First-principles data

We ran mBEEF on the (001) face of FrCdI3 (C2/m) (12.2 Å thick film) and found that its ionization potential is 6.50 eV.
When an isolated sheet of PbCdI4 (C2/m) (layer count 1) is calculated with vdW-DF-cx, the ionization potential is 6.15 eV.
When Te substituting for S in a sheet of HfS2 (1 in 24) is calculated with PBEsol, the ionization potential is 6.08 eV.
We ran PBEsol on the (001) face of LaBiO4 (C2/c) (6.2 Å thick film) and found that its ionization potential is 5.52 eV.